Relaxed structures from a DFT study of these cases:
- C on O's site with added H near the interface of amorphous Al2O3 on bixbyite In2O3(001)
- C on O's site near the interface of amorphous Al2O3 on bixbyite In2O3(001)

They can include metastable forms and reference structures, such as a clean host or a free molecule. Learned potentials proposed many of the starting structures, and made any amorphous part.

A periodic cell (Al44CIn48O137, charge -1, net moment 1 μB), relaxed in r2SCAN:
230
Lattice="10.1571 0 0 0 10.1571 0 0 0 26.5713" pbc="T T T"
O 6.59 4.022 0.092
O 1.96 4.513 0.175
O 3.877 9.391 0.313
In 2.644 7.709 0.927
In 0.102 4.922 1.029
In 7.886 2.659 1.132
In 7.599 7.695 1.136
In 0.204 9.784 1.069
In 5.265 0.517 1.248
In 2.715 2.789 1.174
In 5.305 5.382 1.175
O 9.305 1.203 2.076
O 1.185 6.405 2.109
O 6.307 9.055 2.104
O 4.206 3.987 2.2
O 3.99 6.744 2.278
O 9.065 8.618 2.445
O 1.716 9.117 2.384
O 3.643 1.309 2.505
O 8.755 4.117 2.458
O 6.757 6.282 2.48
O 6.493 1.704 2.602
O 1.368 3.61 2.617
In 7.818 0.09 3.313
In 2.649 5.214 3.289
In 0.472 7.725 3.635
In 5.495 7.719 3.634
In 4.906 2.649 3.741
In 9.978 2.662 3.659
In 2.647 0.134 3.958
In 7.777 5.201 4.027
O 3.985 8.701 4.708
O 8.731 1.256 4.842
O 1.342 1.691 4.795
O 6.431 3.659 4.801
O 1.718 6.33 4.848
O 9.086 6.787 4.772
O 6.768 9.167 4.82
O 3.646 4.12 4.876
O 4.081 1.316 5.244
O 9.199 4.013 5.232
O 6.305 6.418 5.201
O 1.232 9.095 5.174
In 0.14 0.484 6.196
In 2.674 2.693 6.202
In 7.762 2.686 6.205
In 5.207 4.888 6.216
In 0.14 5.57 6.198
In 2.656 7.765 6.182
In 7.736 7.764 6.182
In 5.214 9.952 6.172
O 9.159 9.113 7.133
O 6.312 1.359 7.158
O 1.254 4.039 7.186
O 4.087 6.436 7.165
O 1.696 1.281 7.541
O 6.789 4.12 7.542
O 8.715 6.349 7.529
O 3.625 9.203 7.495
O 9.095 1.728 7.619
O 4.01 3.663 7.648
O 1.321 6.805 7.607
O 6.394 8.744 7.591
In 7.724 0.173 8.367
In 2.669 5.247 8.406
In 0.47 2.718 8.732
In 4.842 7.796 8.713
In 9.93 7.783 8.716
In 5.564 2.713 8.758
In 2.667 0.17 9.055
In 7.76 5.247 9.075
O 6.398 6.828 9.798
O 1.315 8.761 9.804
O 6.786 1.3 9.941
O 4 1.748 9.89
O 9.102 3.676 9.875
O 3.618 6.385 9.942
O 8.69 9.221 9.877
O 1.692 4.168 9.981
O 1.229 1.387 10.293
O 6.354 4.079 10.309
O 9.182 6.456 10.323
O 4.082 9.165 10.27
In 7.659 7.822 11.232
In 0.079 10.027 11.207
In 5.171 0.553 11.302
In 2.653 2.7 11.284
In 7.774 2.733 11.287
In 0.112 4.913 11.305
In 5.258 5.644 11.274
In 2.668 7.841 11.252
O 4.153 4.042 12.182
O 6.241 9.17 12.226
O 9.209 1.414 12.386
O 1.184 6.438 12.481
O 9.024 8.794 12.53
O 1.635 9.224 12.489
O 6.773 6.43 12.615
O 3.996 6.864 12.634
O 6.422 1.828 12.66
O 1.354 3.671 12.735
O 8.736 4.156 12.669
O 3.583 1.394 12.769
In 2.753 5.258 13.281
In 7.706 0.154 13.365
In 0.299 7.889 13.744
In 4.901 2.782 13.818
In 9.975 2.813 13.958
In 5.389 7.879 14.016
In 2.45 0.118 14.136
In 7.876 5.412 14.138
O 3.797 4.477 14.859
O 8.938 7.044 14.944
O 7.02 9.073 14.869
O 0.621 9.438 15.011
O 6.678 3.548 15.079
O 5.537 1.26 15.248
O 8.608 1.285 15.214
O 1.175 1.72 15.234
O 6.146 6.165 15.264
C 3.757 8.849 15.265
O 9.393 4.303 15.371
O 2.759 7.764 15.468
Al 7.07 1.949 15.79
Al 8.012 8.185 15.943
Al 10 0.398 16.093
Al 6.098 4.749 16.246
Al 4.479 0.274 16.297
O 1.673 4.096 16.487
Al 3.29 4.791 16.495
Al 0.08 4.877 16.783
Al 1.835 2.255 16.871
O 3.502 1.631 16.983
Al 1.979 7.374 16.976
O 9.113 9.157 16.983
O 4.76 4.05 17.194
O 0.378 6.593 17.192
O 7.023 7.664 17.323
O 7.515 4.916 17.381
O 0.536 1.192 17.598
O 7.294 2.094 17.557
O 3.132 6.155 17.633
O 5.627 10.028 17.562
O 1.497 8.679 18.055
Al 9.87 8.239 18.343
Al 8.019 3.507 18.397
O 9.773 4.055 18.396
Al 7.46 6.361 18.371
Al 5.849 8.465 18.434
Al 4.071 2.985 18.492
O 2.281 2.957 18.615
Al 6.546 0.853 18.739
O 4.181 8.195 18.96
O 5.926 6.442 19.203
Al 0.732 0.775 19.321
Al 3.878 6.352 19.34
O 8.803 6.997 19.377
Al 2.613 8.8 19.43
O 5.025 1.779 19.462
Al 1.007 3.672 19.567
O 6.852 9.379 19.562
O 6.938 3.87 19.706
O 4.211 4.47 19.674
O 9.765 9.547 19.67
O 2.43 0.341 19.823
O 7.697 1.409 20.054
O 2.179 7.248 20.116
O 0.215 2.22 20.247
Al 5.922 5.189 20.557
O 1.814 4.745 20.702
Al 8.22 9.854 20.678
Al 3.959 1.006 20.825
Al 6.49 2.524 20.922
O 4.372 6.29 21.184
Al 8.498 6.819 21.206
Al 3.628 4.198 21.475
Al 1.545 6.332 21.474
O 3.101 2.412 21.56
O 7.259 5.7 21.629
Al 9.31 2.271 21.703
O 3.717 9.436 21.739
O 5.568 1.163 21.774
O 5.452 3.89 21.779
O 7.859 8.388 21.792
O 9.984 6.167 21.939
O 9.144 0.53 22.066
O 7.777 2.96 22.097
Al 4.017 7.677 22.218
O 0.228 3.383 22.613
O 2.366 7.3 22.752
O 1.478 0.907 22.937
Al 1.924 2.792 22.944
Al 6.891 4.192 23.085
O 2.848 4.439 23.092
Al 2.92 10.097 23.183
Al 0 0.023 23.418
Al 9.931 4.973 23.367
Al 6.938 8.281 23.357
Al 5.723 1.145 23.514
O 5.219 7.742 23.506
O 0.101 8.508 23.918
O 6.9 9.992 24.006
O 4.092 0.857 24.11
O 8.403 4.663 24.115
O 6.097 5.379 24.123
O 6.151 2.706 24.162
O 7.949 7.333 24.41
O 0.881 5.817 24.471
Al 1.739 7.611 24.496
O 2.495 9.263 24.617
O 1.728 2.968 24.706
O 9.491 0.997 24.793
Al 4.852 6.336 24.906
Al 2.44 4.766 25.02
Al 7.474 5.748 25.258
O 3.145 6.734 25.315
Al 7.924 0.316 25.398
Al 9.44 7.729 25.382
Al 0.471 2.163 25.615
Al 5.34 3.201 25.642
O 4.231 4.579 25.572
Al 3.213 0.398 25.74
O 6.052 6.726 26.261
O 0.885 7.992 26.272
O 8.612 9.103 26.3
O 4.236 1.937 26.416
O 1.586 1.06 26.549
O 6.922 1.168 26.497
O 9.589 3.172 26.544
O 8.8 6.297 26.507

A periodic cell (Al44CIn48O137, charge -2), relaxed in r2SCAN:
230
Lattice="10.1571 0 0 0 10.1571 0 0 0 26.5713" pbc="T T T"
O 6.567 3.998 0.133
O 1.961 4.527 0.181
O 3.866 9.403 0.328
In 2.639 7.703 0.893
In 0.091 4.931 0.995
In 7.884 2.655 1.131
In 5.268 5.379 1.139
In 7.574 7.696 1.116
In 0.198 9.774 1.054
In 5.262 0.527 1.241
In 2.706 2.792 1.157
O 9.306 1.194 2.092
O 1.17 6.392 2.115
O 6.294 9.056 2.113
O 4.189 3.995 2.216
O 3.972 6.749 2.278
O 1.707 9.113 2.396
O 3.638 1.311 2.517
O 8.757 4.114 2.463
O 6.736 6.277 2.475
O 9.049 8.61 2.452
O 6.488 1.698 2.623
O 1.371 3.594 2.627
In 7.814 0.083 3.309
In 2.636 5.208 3.281
In 0.468 7.723 3.626
In 5.489 7.711 3.623
In 4.897 2.65 3.739
In 9.975 2.655 3.655
In 2.644 0.127 3.956
In 7.769 5.198 4.015
O 3.987 8.692 4.717
O 8.728 1.25 4.847
O 1.338 1.683 4.805
O 6.426 3.654 4.804
O 9.084 6.78 4.771
O 6.767 9.158 4.824
O 3.64 4.117 4.886
O 1.718 6.328 4.851
O 9.192 4.01 5.233
O 6.3 6.412 5.202
O 1.234 9.089 5.184
O 4.081 1.308 5.251
In 0.142 0.479 6.204
In 2.674 2.686 6.208
In 7.763 2.68 6.212
In 5.207 4.878 6.222
In 0.137 5.565 6.201
In 2.656 7.759 6.192
In 7.736 7.757 6.183
In 5.216 9.944 6.179
O 9.161 9.104 7.133
O 6.317 1.351 7.162
O 1.257 4.032 7.176
O 4.087 6.427 7.169
O 6.788 4.116 7.539
O 8.709 6.343 7.52
O 3.628 9.196 7.503
O 1.708 1.269 7.55
O 9.105 1.715 7.616
O 1.319 6.795 7.61
O 6.396 8.738 7.59
O 4.014 3.65 7.652
In 7.73 0.164 8.385
In 2.674 5.239 8.419
In 0.484 2.702 8.747
In 4.85 7.79 8.732
In 9.932 7.778 8.735
In 5.566 2.707 8.781
In 2.68 0.168 9.085
In 7.75 5.249 9.09
O 9.097 3.662 9.836
O 6.402 6.836 9.806
O 1.333 8.756 9.798
O 6.786 1.291 9.94
O 4.01 1.74 9.915
O 3.635 6.381 9.944
O 8.704 9.215 9.885
O 1.698 4.138 9.954
O 1.248 1.377 10.311
O 6.344 4.077 10.296
O 9.179 6.441 10.29
O 4.107 9.165 10.274
In 2.675 2.705 11.327
In 7.776 2.722 11.291
In 0.11 4.897 11.289
In 5.26 5.647 11.327
In 2.698 7.829 11.271
In 7.67 7.818 11.273
In 0.115 10 11.252
In 5.179 0.547 11.361
O 4.135 4.063 12.181
O 1.221 6.454 12.313
O 6.263 9.171 12.27
O 9.212 1.385 12.367
O 9.076 8.755 12.541
O 1.707 9.227 12.5
O 8.729 4.126 12.604
O 6.832 6.366 12.562
O 6.426 1.832 12.668
O 1.351 3.688 12.702
O 4.023 6.894 12.7
O 3.606 1.379 12.813
In 2.7 5.311 13.346
In 7.744 0.139 13.414
In 0.389 7.827 13.763
In 4.923 2.804 13.867
In 10.008 2.796 13.947
In 7.858 5.391 14.121
In 2.479 0.103 14.214
In 5.333 7.932 14.225
O 3.755 4.367 14.812
O 8.995 7.009 14.93
O 7.1 9.028 14.895
O 0.602 9.486 14.939
O 6.734 3.609 15.09
O 8.67 1.345 15.199
O 1.258 1.764 15.22
O 9.532 4.442 15.155
O 6.094 6.151 15.233
O 5.633 1.322 15.293
O 1.662 6.573 15.305
C 3.766 8.979 15.419
Al 7.152 2.023 15.829
Al 8.152 8.196 15.991
Al 10.048 0.411 16.123
Al 0.37 5.51 16.127
Al 6.13 4.795 16.319
Al 4.582 0.343 16.356
Al 3.269 4.857 16.419
Al 2.593 7.756 16.405
O 1.635 4.21 16.545
Al 1.828 2.374 16.892
O 3.529 1.7 16.99
O 9.207 9.212 17.001
O 4.734 4.082 17.149
O 7.205 7.561 17.327
O 7.543 4.817 17.382
O 3.374 6.348 17.38
O 9.833 6.557 17.404
O 0.573 1.254 17.585
O 7.342 2.05 17.587
O 5.691 9.923 17.588
O 1.633 8.557 17.712
Al 8.168 6.288 18.134
Al 4.066 2.979 18.448
Al 10.059 8.193 18.371
Al 8.034 3.474 18.481
Al 6.01 8.287 18.493
O 2.261 2.998 18.64
Al 6.577 0.793 18.752
O 9.603 4.104 18.875
O 4.218 8.15 19.011
Al 4.165 6.3 19.106
O 6.009 6.43 19.144
Al 2.588 8.749 19.218
Al 0.806 0.831 19.31
O 5.028 1.752 19.434
Al 0.977 3.722 19.632
O 4.226 4.479 19.595
O 8.829 7.134 19.553
O 6.916 9.346 19.584
O 9.853 9.611 19.606
O 2.501 0.298 19.693
O 6.847 3.793 19.7
O 7.722 1.395 20.085
O 1.629 7.576 20.056
O 0.352 2.174 20.35
Al 5.986 5.167 20.469
Al 8.306 9.825 20.642
O 1.841 4.85 20.718
Al 3.927 1.005 20.769
Al 6.459 2.506 20.917
O 4.236 6.322 21.065
Al 8.468 6.833 21.248
Al 3.598 4.305 21.428
Al 1.438 6.471 21.359
O 3.086 2.443 21.518
Al 9.293 2.273 21.659
O 7.225 5.698 21.66
O 5.529 1.181 21.774
O 5.421 3.943 21.762
O 7.862 8.412 21.844
O 3.72 9.464 21.755
O 9.947 6.181 21.999
O 9.153 0.528 22.071
O 7.757 2.964 22.097
Al 3.991 7.695 22.139
O 0.219 3.383 22.626
O 2.348 7.301 22.705
Al 1.933 2.804 22.918
O 1.491 0.917 22.974
Al 6.88 4.25 23.02
O 2.886 4.419 23.133
Al 2.931 10.104 23.184
Al 6.911 8.306 23.349
Al 0.007 0.029 23.404
Al 9.944 4.978 23.357
Al 5.703 1.169 23.501
O 5.194 7.717 23.464
O 0.107 8.514 23.935
O 6.857 10.003 24.028
O 4.086 0.865 24.139
O 8.404 4.693 24.107
O 6.144 2.713 24.171
O 6.085 5.369 24.151
O 7.921 7.37 24.431
Al 1.743 7.602 24.437
O 0.88 5.829 24.5
O 2.5 9.252 24.618
O 1.722 2.971 24.711
O 9.484 0.982 24.805
Al 4.843 6.369 24.876
Al 2.437 4.752 24.998
Al 7.478 5.771 25.226
O 3.141 6.761 25.323
Al 7.909 0.314 25.39
Al 9.44 7.739 25.377
Al 0.463 2.157 25.595
Al 5.333 3.221 25.629
O 4.227 4.606 25.624
Al 3.205 0.394 25.732
O 6.041 6.747 26.264
O 0.863 8.022 26.313
O 8.599 9.104 26.311
O 4.237 1.948 26.433
O 6.936 1.146 26.532
O 8.792 6.299 26.508
O 1.581 1.064 26.557
O 9.593 3.159 26.555

A periodic cell (Al44CIn48O137, charge -2), relaxed in r2SCAN:
230
Lattice="10.1571 0 0 0 10.1571 0 0 0 26.5713" pbc="T T T"
O 9.611 3.146 -0.002
O 6.589 3.988 0.148
O 1.975 4.542 0.189
O 3.876 9.393 0.319
In 2.646 7.702 0.888
In 0.099 4.927 0.993
In 7.897 2.647 1.138
In 2.718 2.789 1.141
In 5.274 5.369 1.131
In 7.581 7.697 1.112
In 0.209 9.773 1.052
In 5.269 0.521 1.235
O 9.317 1.188 2.099
O 1.173 6.388 2.116
O 6.298 9.053 2.114
O 4.195 3.989 2.216
O 3.975 6.744 2.271
O 1.714 9.107 2.399
O 3.645 1.304 2.51
O 8.769 4.111 2.465
O 6.74 6.274 2.473
O 9.052 8.609 2.454
O 6.494 1.69 2.627
O 1.382 3.582 2.622
In 7.818 0.077 3.304
In 2.64 5.202 3.268
In 9.983 2.651 3.649
In 0.471 7.718 3.618
In 5.49 7.703 3.612
In 4.9 2.642 3.728
In 2.647 0.122 3.945
In 7.77 5.193 4.005
O 3.99 8.688 4.71
O 8.731 1.244 4.847
O 1.339 1.673 4.801
O 6.428 3.648 4.796
O 1.719 6.32 4.844
O 9.086 6.777 4.765
O 6.769 9.155 4.821
O 3.639 4.109 4.879
O 4.083 1.302 5.245
O 9.192 4.004 5.229
O 6.303 6.408 5.196
O 1.233 9.083 5.181
In 0.142 0.472 6.196
In 2.675 2.677 6.193
In 7.764 2.674 6.199
In 5.207 4.87 6.204
In 0.135 5.562 6.184
In 2.654 7.754 6.176
In 7.734 7.752 6.17
In 5.216 9.936 6.165
O 4.084 6.421 7.137
O 9.155 9.101 7.13
O 6.317 1.343 7.154
O 1.252 4.024 7.157
O 1.707 1.265 7.545
O 6.783 4.105 7.526
O 8.707 6.34 7.509
O 3.626 9.193 7.496
O 9.103 1.708 7.612
O 4.012 3.638 7.641
O 1.31 6.793 7.598
O 6.396 8.733 7.584
In 7.728 0.159 8.373
In 2.662 5.226 8.38
In 0.486 2.695 8.731
In 4.841 7.786 8.705
In 9.922 7.777 8.718
In 5.559 2.686 8.761
In 2.682 0.167 9.077
In 7.744 5.243 9.065
O 9.093 3.66 9.811
O 6.388 6.826 9.791
O 1.313 8.771 9.776
O 6.778 1.271 9.938
O 4.009 1.725 9.912
O 1.695 4.13 9.935
O 3.611 6.381 9.877
O 8.703 9.223 9.889
O 1.246 1.379 10.309
O 6.345 4.058 10.268
O 9.147 6.451 10.282
O 4.109 9.151 10.278
In 5.205 5.589 11.233
In 2.644 7.813 11.217
In 7.662 7.838 11.24
In 2.672 2.697 11.324
In 7.777 2.71 11.27
In 0.109 4.896 11.252
In 0.112 10.02 11.265
In 5.171 0.538 11.365
O 4.12 4.031 12.153
O 1.184 6.459 12.255
O 6.271 9.17 12.318
O 9.21 1.407 12.378
O 8.706 4.15 12.548
O 6.734 6.421 12.548
O 1.719 9.237 12.486
O 3.954 6.799 12.566
O 9.031 8.8 12.568
O 6.426 1.831 12.658
O 1.34 3.685 12.693
O 3.625 1.374 12.831
In 2.639 5.305 13.365
In 7.731 0.175 13.459
In 0.404 7.877 13.737
In 4.935 2.8 13.884
In 5.354 7.681 13.929
In 10.028 2.797 13.958
In 7.915 5.437 14.039
In 2.593 0.081 14.251
O 3.868 4.43 14.751
O 8.954 7.118 14.87
O 0.717 9.509 14.947
O 6.736 3.627 15.109
O 9.549 4.52 15.065
O 1.592 6.623 15.134
O 6.983 9.122 15.085
O 8.699 1.349 15.206
O 6.275 6.208 15.193
C 3.921 8.8 15.236
O 5.744 1.286 15.268
O 1.269 1.796 15.258
Al 7.204 2.083 15.859
Al 5.429 9.818 15.873
Al 10.128 0.406 16.14
Al 0.382 5.575 16.079
Al 8.173 8.195 16.053
Al 6.313 4.896 16.313
Al 2.644 7.682 16.268
Al 3.35 4.537 16.407
O 1.551 4.296 16.53
O 3.532 2.682 16.814
Al 1.739 2.534 16.933
O 9.267 9.213 16.996
O 3.289 6.237 17.135
O 4.967 4.565 17.362
O 7.707 4.788 17.384
O 9.881 6.578 17.402
O 7.256 7.512 17.378
O 0.627 1.262 17.6
O 7.331 2.067 17.608
O 1.737 8.539 17.594
O 5.784 9.813 17.57
Al 8.264 6.252 18.199
Al 4.016 3.075 18.537
Al 4.425 6.028 18.548
Al 0.036 8.155 18.454
Al 8.014 3.463 18.586
Al 6.082 8.223 18.583
Al 6.531 0.801 18.746
O 2.182 2.964 18.765
O 4.26 7.909 18.88
O 9.554 4.137 19.076
Al 2.679 8.651 19.107
O 6.13 6.399 19.191
Al 0.874 0.835 19.33
O 4.958 1.731 19.355
O 2.567 0.211 19.646
O 4.167 4.542 19.632
O 8.878 7.149 19.592
O 9.863 9.647 19.6
O 6.768 3.837 19.727
O 6.868 9.374 19.659
Al 0.954 3.728 19.774
O 1.493 7.622 19.921
O 7.703 1.436 20.056
O 0.363 2.132 20.409
Al 5.939 5.25 20.596
Al 8.317 9.855 20.639
Al 3.936 1.005 20.754
O 1.848 4.9 20.79
Al 6.48 2.547 20.949
Al 1.407 6.545 21.292
Al 8.476 6.844 21.277
O 4.422 6.206 21.354
O 3.098 2.446 21.524
Al 3.625 4.41 21.504
O 5.543 1.193 21.748
Al 9.325 2.274 21.711
O 7.267 5.691 21.723
O 5.441 3.908 21.809
O 3.775 9.438 21.752
O 7.869 8.422 21.857
O 9.961 6.217 22.015
O 9.141 0.529 22.091
O 7.789 2.966 22.118
Al 4.051 7.666 22.196
O 0.258 3.398 22.642
O 2.342 7.343 22.635
Al 1.975 2.799 22.941
O 1.505 0.903 22.974
Al 6.908 4.249 23.046
O 2.918 4.403 23.195
Al 2.952 10.088 23.162
Al 0.019 0.025 23.406
Al 9.972 4.999 23.355
Al 6.936 8.322 23.372
Al 5.711 1.176 23.483
O 5.222 7.762 23.552
O 0.126 8.514 23.939
O 6.875 10.022 24.028
O 4.094 0.866 24.122
O 8.439 4.694 24.126
O 6.17 2.702 24.185
O 6.107 5.361 24.182
O 7.947 7.373 24.443
Al 1.759 7.594 24.396
O 0.897 5.85 24.502
O 2.528 9.235 24.601
O 1.742 2.96 24.735
O 9.498 0.982 24.806
Al 4.879 6.392 24.885
Al 2.468 4.765 25.013
Al 7.509 5.774 25.234
O 3.155 6.742 25.283
Al 7.922 0.32 25.392
Al 9.468 7.739 25.384
Al 0.476 2.149 25.6
Al 5.357 3.219 25.637
Al 3.219 0.383 25.715
O 4.255 4.608 25.674
O 6.066 6.754 26.281
O 0.879 8.034 26.325
O 8.615 9.107 26.312
O 4.252 1.939 26.427
O 6.952 1.138 26.546
O 8.814 6.3 26.518
O 1.594 1.05 26.558

A periodic cell (Al44CIn48O137, charge +4), relaxed in r2SCAN:
230
Lattice="10.1571 0 0 0 10.1571 0 0 0 26.5713" pbc="T T T"
O 6.551 4.123 0.059
O 1.99 4.534 0.331
O 3.901 9.494 0.334
In 2.693 7.81 0.972
In 7.898 2.742 1.1
In 0.098 4.998 1.102
In 0.225 9.861 1.069
In 5.31 0.598 1.237
In 7.621 7.784 1.155
In 2.725 2.794 1.263
In 5.364 5.464 1.267
O 9.325 1.28 2.064
O 1.218 6.475 2.138
O 6.325 9.129 2.124
O 4.235 4.05 2.22
O 4.021 6.817 2.341
O 1.734 9.202 2.405
O 3.69 1.352 2.541
O 8.755 4.163 2.472
O 6.808 6.368 2.523
O 9.091 8.696 2.465
O 6.527 1.78 2.597
O 1.393 3.658 2.701
In 7.836 0.156 3.298
In 2.675 5.273 3.299
In 0.492 7.791 3.639
In 4.942 2.698 3.748
In 9.988 2.696 3.661
In 5.529 7.79 3.652
In 2.678 0.179 3.977
In 7.804 5.249 4.043
O 8.754 1.29 4.848
O 1.359 1.722 4.819
O 6.455 3.708 4.813
O 9.12 6.83 4.786
O 4.017 8.749 4.755
O 6.804 9.223 4.839
O 3.673 4.17 4.898
O 1.748 6.376 4.877
O 9.22 4.05 5.248
O 6.323 6.468 5.23
O 1.267 9.129 5.2
O 4.11 1.365 5.271
In 0.163 0.513 6.176
In 2.693 2.735 6.183
In 7.788 2.715 6.18
In 5.227 4.928 6.205
In 0.176 5.605 6.177
In 2.684 7.8 6.184
In 7.764 7.8 6.164
In 5.237 9.985 6.164
O 9.199 9.137 7.141
O 6.342 1.379 7.156
O 1.278 4.079 7.194
O 4.112 6.461 7.215
O 6.8 4.134 7.532
O 8.752 6.383 7.532
O 3.652 9.226 7.542
O 1.721 1.31 7.565
O 9.111 1.744 7.617
O 1.364 6.843 7.643
O 6.419 8.766 7.605
O 4.018 3.69 7.671
In 7.76 0.179 8.315
In 2.694 5.278 8.389
In 0.496 2.73 8.686
In 5.576 2.709 8.694
In 4.868 7.827 8.702
In 9.963 7.806 8.69
In 7.793 5.246 9.016
In 2.672 0.185 9.054
O 9.135 3.688 9.832
O 6.414 6.827 9.798
O 6.805 1.266 9.919
O 4.038 1.749 9.918
O 1.324 8.779 9.89
O 8.696 9.223 9.87
O 1.731 4.189 9.973
O 3.632 6.398 10.025
O 1.245 1.405 10.334
O 6.373 4.049 10.265
O 9.199 6.471 10.317
O 4.081 9.174 10.322
In 5.244 0.531 11.237
In 2.687 2.733 11.221
In 7.784 2.702 11.187
In 0.149 4.933 11.221
In 5.267 5.594 11.162
In 7.706 7.799 11.175
In 0.051 10.035 11.171
In 2.687 7.87 11.285
O 4.172 4.078 12.189
O 9.156 1.358 12.349
O 6.233 9.103 12.262
O 1.266 6.454 12.391
O 8.767 4.115 12.543
O 8.987 8.802 12.543
O 6.423 1.816 12.637
O 6.772 6.266 12.568
O 1.545 9.264 12.646
O 1.416 3.668 12.726
O 3.626 1.414 12.814
O 3.979 7.018 12.852
In 2.778 5.276 13.264
In 7.638 0.121 13.401
In 9.975 2.758 13.729
In 0.296 7.859 13.668
In 4.933 2.815 13.777
In 5.723 7.602 13.855
In 2.478 0.309 14.07
In 7.846 5.17 14.084
O 8.999 6.767 14.626
O 3.813 4.559 14.884
O 7.022 8.877 14.916
O 0.987 1.433 15.033
O 6.536 3.588 15.079
O 5.613 1.171 15.217
O 8.46 1.241 15.159
C 2.991 8.611 15.179
O 9.212 3.921 15.286
O 6.301 6.244 15.435
O 2.183 7.609 15.355
O 9.831 9.035 15.533
Al 8.345 8.012 15.681
Al 7.041 2.02 15.786
O 4.125 8.587 15.757
Al 9.882 0.546 15.935
Al 4.723 0.131 16.286
O 3.227 1.022 16.349
O 1.605 3.739 16.269
Al 6.046 4.782 16.332
Al 3.158 4.572 16.496
Al 10.136 4.483 16.628
Al 1.848 1.997 16.793
O 0.199 6.154 16.932
Al 1.633 7.039 17.03
O 4.695 3.911 17.177
O 7.516 4.872 17.397
O 0.44 1.068 17.507
O 7.174 2.033 17.546
O 8.268 7.853 17.452
O 2.877 5.934 17.621
O 5.668 9.761 17.632
O 1.195 8.36 18.101
O 9.721 3.778 18.258
Al 7.766 6.369 18.323
O 2.394 2.813 18.42
Al 7.935 3.411 18.437
Al 9.647 8.121 18.63
Al 4.146 3.12 18.669
Al 6.451 0.791 18.793
Al 5.616 8.341 18.829
O 3.908 8.01 18.912
O 6.204 6.653 19.045
Al 0.582 0.742 19.304
O 4.879 1.66 19.342
Al 1.022 3.602 19.374
Al 3.217 6.151 19.51
Al 2.407 8.712 19.451
O 8.958 6.796 19.61
O 9.512 9.604 19.588
O 2.253 0.261 19.733
O 6.805 3.899 19.67
O 4.218 4.533 19.705
O 6.615 9.411 19.806
O 7.64 1.458 20.006
O 0.241 2.23 20.211
O 1.784 4.944 20.164
O 1.987 7.307 20.367
Al 5.92 5.377 20.515
Al 3.952 0.978 20.836
Al 8.098 9.884 20.805
Al 6.531 2.616 20.975
O 4.385 6.425 21.062
Al 8.583 6.773 21.402
O 3.106 2.441 21.506
Al 3.758 4.129 21.481
O 5.566 1.262 21.746
Al 9.331 2.314 21.7
O 7.246 5.724 21.652
Al 1.627 6.141 21.74
O 3.694 9.514 21.726
O 5.478 3.983 21.788
O 7.902 8.383 21.857
O 9.148 0.574 22.049
O 7.814 3.039 22.083
O 10.042 6.087 22.118
Al 4.016 7.739 22.221
O 0.202 3.415 22.593
O 2.536 4.68 22.601
O 1.481 0.985 22.929
Al 1.866 2.854 22.88
O 2.441 7.337 22.886
Al 6.927 4.281 23.116
Al 2.916 0 23.212
Al 0.009 0.079 23.44
Al 6.941 8.317 23.421
Al 5.736 1.21 23.515
Al 9.964 4.944 23.53
O 5.215 7.806 23.507
O 0.118 8.567 23.945
O 6.922 10.062 23.991
O 4.097 0.948 24.09
O 6.159 2.783 24.133
O 6.119 5.469 24.139
O 8.403 4.681 24.193
O 7.961 7.37 24.456
O 1.734 3.176 24.635
O 0.917 5.858 24.594
Al 1.768 7.718 24.586
O 2.497 9.371 24.664
O 9.52 1.094 24.787
Al 4.839 6.396 24.927
O 4.145 4.618 25.319
Al 2.375 4.909 25.254
Al 7.461 5.784 25.332
Al 7.949 0.403 25.396
Al 9.444 7.799 25.42
O 3.147 6.83 25.483
Al 0.511 2.282 25.602
Al 5.303 3.297 25.593
Al 3.243 0.502 25.762
O 6.027 6.774 26.3
O 0.887 8.091 26.319
O 8.618 9.188 26.309
O 4.245 2.035 26.42
O 1.62 1.189 26.537
O 6.939 1.259 26.48
O 9.62 3.284 26.535
O 8.805 6.366 26.56
